Calculations on an ErAs/Si(100) stack with r2SCAN with HSE06 band edges (remark: this method failed its lab check; 4f levels left out) yield a Schottky barrier to the conduction band of 0.24 eV and a Schottky barrier to the valence band of 0.88 eV.

As measured, CoSi on SiC (α) has a Schottky barrier for electrons of 1.05 eV (n-type, polycrystalline silicide contact). Calculations on a CoSi/4H-SiC(000-1) stack with r2SCAN with HSE06 band edges (remark: this method failed its lab check) yield a Schottky barrier to the conduction band of 1.30 eV and a Schottky barrier to the valence band of 1.84 eV.

Calculations on the rutile IrO2(101)/monoclinic MgV2O6(001) interface with r2SCAN+rVV10 with HSE06 band edges (remark: this method failed a lab check: a barrier's change between two metals on one substrate) yield a Schottky barrier to the conduction band of 0.51 eV and a Schottky barrier to the valence band of 3.47 eV.

Calculations on P21/m ZrTe3(10-1) on P63cm YInO3(11-20) with r2SCAN+rVV10 with HSE06 band edges (remark: this method failed a lab check: a barrier's change between two metals on one substrate) yield a Schottky barrier to the conduction band of 0.79 eV and a Schottky barrier to the valence band of 2.78 eV.

With r2SCAN+rVV10 with HSE06 band edges, we obtain for the TaS2/1L-HfS2 contact (remark: this method failed a lab check: a barrier's change between two contacts, against spectra) a Schottky barrier to the conduction band of 1.178 eV and a Schottky barrier to the valence band of 0.875 eV.

Calculations on I4/mmm NbGa3(112) on P21/c Sr2B2O5(001) with r2SCAN+rVV10 with HSE06 band edges (remark: this method failed a lab check: a barrier's change between two metals on one substrate) yield a Schottky barrier to the conduction band of 2.39 eV and a Schottky barrier to the valence band of 3.78 eV.

Calculations on Rh(111)/monoclinic tungsten trioxide-type WO3(010) with r2SCAN+rVV10 with HSE06 band edges yield a Schottky barrier to the conduction band of 0.11 eV.

Calculations on RhSi on Si(110), with segregated Au with r2SCAN with HSE06 band edges (remark: this method failed its lab check) yield a Schottky barrier to the conduction band of 0.73 eV and a Schottky barrier to the valence band of 0.38 eV.

Calculations on a Cu/AlGaN2(10-10) stack with r2SCAN with HSE06 band edges (remark: this method failed its lab check) yield a Schottky barrier to the conduction band of 2.05 eV and a Schottky barrier to the valence band of 2.13 eV.

Calculations on Sb(0001)/HfO2(001) (tetragonal zirconia type) with r2SCAN+rVV10 with HSE06 band edges yield a Schottky barrier to the conduction band of 1.72 eV.

With r2SCAN+rVV10 with HSE06 band edges, we obtain for the rhombohedral Bi4Se3(0001)/TiO2(101) (I41/amd) interface (remark: this method failed a lab check: a barrier's change between two metals on one substrate) a Schottky barrier to the conduction band of 0.23 eV and a Schottky barrier to the valence band of 3.36 eV.

Calculations on LaPt2 on Ga2AsP(001) with r2SCAN with HSE06 band edges (remark: this method failed its lab check) yield a Schottky barrier to the conduction band of 0.71 eV and a Schottky barrier to the valence band of 1.10 eV.